Within DFT-PBE, Al₃NP₂ in P3m1, No. 156 (+3% biaxial strain in the (0001) plane, other dimensions held) is found to have a mean nearest-neighbour distance of 2.178 angstrom, a shortest P–X distance (X in the first shell) of 2.338 angstrom and a maximum distance from P to its first-shell neighbors of 2.391 angstrom.
intermetallic Fe₅Co₄Pd in P4/m, No. 83 (-1.6% uniaxial strain along [110]) was studied in EAM (force field), where its volume equals 11.6 Å³/atom.